the CoSi₂(111) slab with one Ag atom substituted at the Co site 3.8 Å below its Si-terminated surface was studied in rev-vdW-DF2 (remark: this method missed its lab check on pure metals; the thin clean slab is slightly more stable with its upper planes slid), where its Ag-on-Co substitutional formation energy E_form with chemical potentials from the elemental solids (Co ferromagnetic) equals 2.84 eV.
Within rev-vdW-DF2, the (111) face of molybdenum with one germanium atom incorporated substitutionally in its first atomic layer (remark: this method missed its lab check on pure metals) is found to have an E_f(Ge_Mo) with respect to solid Ge and Mo of -1.78 eV and a segregation energy ΔE_seg referenced to a like site 5.2 Å beneath the surface (negative values favour this site) of -2.19 eV.
Within RPBE on rescaled rev-vdW-DF2 geometries, the Ta_Co defect 0.9 Å beneath the Co/Si-terminated (100) surface of CoSi (remark: the same calculation in rev-vdW-DF2 missed its lab check on pure metals; the clean slab may be magnetic) is found to have a Ta-on-Co substitutional formation energy E_form with chemical potentials from the elemental solids (Co ferromagnetic) of 0.97 eV.
the Ag_Al defect 2.5 Å beneath the Al/Sc-terminated (111) surface of Al₃Sc was studied in BEEF-vdW on rescaled rev-vdW-DF2 geometries (remark: the same calculation in rev-vdW-DF2 missed its lab check on pure metals), where its E_f(Ag_Al) with respect to solid Ag and Al equals 0.59 eV and its segregation energy ΔE_seg referenced to a like site 4.9 Å beneath the surface (negative values favour this site) equals 0.14 eV.
B_Si in δ-Ni₂Si(100) (Ni termination, depth 0.6 Å) (cell edges b₀ < a₀ < c₀) was studied in r²SCAN+rVV10 on rescaled rev-vdW-DF2 geometries (remark: the same calculation in rev-vdW-DF2 missed its lab check on pure metals; the clean slab may be magnetic), where its substitution energy of B for Si (B referenced to gas-phase BH₃ minus 3/2 H₂, Si to solid Si) equals 0.52 eV.
the ScSi(010) slab with one Ni atom substituted at the Si site 5.4 Å below its Sc-terminated surface (axes c < a < b) was studied in RPBE on rescaled rev-vdW-DF2 geometries (remark: the same calculation in rev-vdW-DF2 missed its lab check on pure metals; run without spin, though it may be magnetic), where its energy of substituting an atom from ferromagnetic solid nickel for silicon, with the removed atom going to solid silicon equals 0.72 eV.
Within RPBE on rescaled rev-vdW-DF2 geometries, Zn_Si in NiSi(111) (Ni/Si-terminated, site depth 2.5 Å) (cell edges b₀ < a₀ < c₀) (remark: the same calculation in rev-vdW-DF2 missed its lab check on pure metals) is found to have an E_f(Zn_Si) with respect to solid Zn and Si of 0.74 eV and a segregation energy ΔE_seg referenced to a like site 4.9 Å beneath the surface (negative values favour this site) of 0.12 eV.
Cu on Ru's site in amorphous Ru72B28 (mean over sites) was studied in PBEsol on r²SCAN geometries (remark: not checked against measurements; a learned potential made the glass), where its E_f of the substitutional defect relative to bulk Cu and bulk Ru equals 0.23 eV.
Within rev-vdW-DF2, F_Ir in the first atomic plane of stepped Ir(211) (fluorine relaxes away from the ideal site) (remark: this method missed its lab check on pure metals; metastable, as the impurity lies lower away from the site) is found to have a ΔE for host + HF(g) → host with F replacing one Ir + ½ H₂(g) + Ir(s) of 0.28 eV and a segregation energy ΔE_seg referenced to a like site 4.6 Å beneath the surface (negative values favour this site) of -4.11 eV.
O in place of one Ru atom 2.3 Å below the Ru(10-11) surface (O relaxes off the site) was studied in r²SCAN+rVV10 on rescaled rev-vdW-DF2 geometries (remark: the same calculation in rev-vdW-DF2 missed its lab check on pure metals; metastable, as the impurity lies over 1 eV lower away from the site), where its substitution energy of O for Ru (O referenced to gas-phase H₂O minus H₂, Ru to solid Ru) equals 3.87 eV and its segregation energy ΔE_seg referenced to a like site 4.4 Å beneath the surface (negative values favour this site) equals 0.00 eV.
N in place of one Si atom in the top plane of the Si-terminated hexagonal MoSi2(10-11) surface (nitrogen relaxes away from the ideal site) was studied in rev-vdW-DF2 (remark: this method missed its lab check on pure metals), where its substitution energy of N for Si (N referenced to gas-phase NH₃ minus 3/2 H₂, Si to solid Si) equals 0.98 eV and its segregation energy ΔE_seg referenced to a like site 4.5 Å beneath the surface (negative values favour this site) equals -2.54 eV.
Within rev-vdW-DF2, As_Al in Al₃Ta(110) (Al termination, depth 4.0 Å) (remark: this method missed its lab check on pure metals) is found to have a substitution energy of As for Al (As referenced to gas-phase AsH₃ minus 3/2 H₂, Al to solid Al) of 0.08 eV.
Within r²SCAN+rVV10 on rescaled rev-vdW-DF2 geometries, Al_Si in Mo₃Si(110) (Si termination, depth 3.2 Å) (remark: the same calculation in rev-vdW-DF2 missed its lab check on pure metals) is found to have an E_f(Al_Si) with respect to solid Al and Si of 0.25 eV.
a single I impurity on a subsurface Co site 4.0 Å deep in ferromagnetic Co(0001) was studied in RPBE on rescaled rev-vdW-DF2 geometries (remark: the same calculation in rev-vdW-DF2 missed its lab check on pure metals), where its ΔE_sub for μ(I) = E(HI gas) − ½ E(H₂ gas) and μ(Co) = E(FM solid Co) equals 3.38 eV.
substitutional Sn on one Si site 4.4 Å below the Si-terminated (112) surface of tetragonal WSi₂ was studied in BEEF-vdW on rescaled rev-vdW-DF2 geometries (remark: the same calculation in rev-vdW-DF2 missed its lab check on pure metals), where its substitution energy E_sub (Sn from solid α-Sn, Si to solid Si) equals 2.22 eV.
Al_Ti in Ti₅Si₃(0001) (Si/Ti-terminated, site depth 1.1 Å) was studied in r²SCAN+rVV10 on rescaled rev-vdW-DF2 geometries (remark: the same calculation in rev-vdW-DF2 missed its lab check on pure metals; the slab may have a lower magnetic state), where its E_f(Al_Ti) with respect to solid Al and Ti equals 1.17 eV.
Nb(110) with one Nb atom 4.6 Å below the surface replaced by N (nitrogen relaxes away from the ideal site) was studied in BEEF-vdW on rescaled rev-vdW-DF2 geometries (remark: the same calculation in rev-vdW-DF2 missed its lab check on pure metals), where its substitution energy of N for Nb (N referenced to gas-phase NH₃ minus 3/2 H₂, Nb to solid Nb) equals 1.01 eV.
a single I impurity on a subsurface Ni site 2.0 Å deep in ferromagnetic Ni(111) was studied in rev-vdW-DF2 (remark: this method missed its lab check on pure metals), where its ΔE_sub for μ(I) = E(HI gas) − ½ E(H₂ gas) and μ(Ni) = E(FM solid Ni) equals 2.20 eV and its segregation energy ΔE_seg referenced to a like site 4.0 Å beneath the surface (negative values favour this site) equals 0.03 eV.
Within BEEF-vdW on rescaled rev-vdW-DF2 geometries, the Al₃Ti(110) slab with one Mo atom substituted at the Ti site 4.0 Å below its Al-terminated surface (remark: the same calculation in rev-vdW-DF2 missed its lab check on pure metals) is found to have an E_f(Mo_Ti) with respect to solid Mo and Ti of 0.08 eV.
Within r²SCAN+rVV10 on rescaled rev-vdW-DF2 geometries, the Si-terminated C54-TiSi₂(111) surface with one Si atom at 0.6 Å depth replaced by Ir (a < b < c setting, Ir relaxes off-site) (remark: the same calculation in rev-vdW-DF2 missed its lab check on pure metals; the clean surface is partly reconstructed; metastable, as a structure with a displaced host atom lies lower) is found to have an E_f(Ir_Si) with respect to solid Ir and Si of 0.31 eV and a segregation energy ΔE_seg referenced to a like site 4.4 Å beneath the surface (negative values favour this site) of -0.19 eV.
Within BEEF-vdW on rescaled rev-vdW-DF2 geometries, Cu in place of one Nb atom 4.1 Å below the Si-terminated NbSi2(10-12) surface (remark: the same calculation in rev-vdW-DF2 missed its lab check on pure metals) is found to have an E_f(Cu_Nb) with respect to solid Cu and Nb of 3.36 eV.
Within RPBE on rescaled rev-vdW-DF2 geometries, Rh(100) with one Rh atom 3.7 Å below the surface replaced by Sb (remark: the same calculation in rev-vdW-DF2 missed its lab check on pure metals) is found to have a substitution energy of Sb for Rh (Sb referenced to gas-phase SbH₃ minus 3/2 H₂, Rh to solid Rh) of -1.32 eV.
Within r²SCAN+rVV10 on rescaled rev-vdW-DF2 geometries, Pd(100) with one Pd atom 1.9 Å below the surface replaced by Sb (remark: the same calculation in rev-vdW-DF2 missed its lab check on pure metals) is found to have a substitution energy of Sb for Pd (Sb referenced to gas-phase SbH₃ minus 3/2 H₂, Pd to solid Pd) of -3.61 eV and a segregation energy ΔE_seg referenced to a like site 3.9 Å beneath the surface (negative values favour this site) of -0.09 eV.
Within BEEF-vdW on rescaled rev-vdW-DF2 geometries, In in place of one Ta atom 4.6 Å below the Ta(110) surface (remark: the same calculation in rev-vdW-DF2 missed its lab check on pure metals) is found to have a substitution energy of In for Ta (In referenced to gas-phase InH₃ minus 3/2 H₂, Ta to solid Ta) of -1.65 eV.